formula	space group	system	theory	result
SnHg2SeTe2	P-3m1	-	r²SCAN	E_form -0.16 eV/atom
MnPTe3	C2/m	-3% biaxial strain parallel to (001)	rev-vdW-DF2	a-axis lattice constant 7.097 Å; unit-cell parameter b 10.82 Å; unit-cell edge length c 7.064 Å; ρ 6.127 g/cm3; nearest-neighbor distance averaged over all atoms 2.475 Å; shortest bond length from P to its first coordination sphere 2.186 Å
HoFeCo3B	P6/mmm	-	PBE	mean atomic volume 12.4 Å3/atom
Zn3GeO4	Cm	-	PBEsol	a-axis lattice constant 5.559 Å; unit-cell parameter b 5.421 Å; unit-cell edge length c 6.926 Å; ρ 5.427 g/cm3; nearest-neighbor distance averaged over all atoms 1.933 Å; angle β between the conventional lattice vectors a and c 102.7 degrees